Calculated properties

triclinic Rb2TaTe3 (P-1) was studied in r2SCAN+rVV10, where its electron density of states mass equals 5.4 m_e, its effective density of conduction states at 300 K equals 3.2e+20 per cm³, its distance to the next conduction band equals 0.01 eV, its hole mass equals 4.9 m_e, its hole density of states mass equals 5.7 m_e and its effective density of valence states at 300 K equals 3.4e+20 per cm³.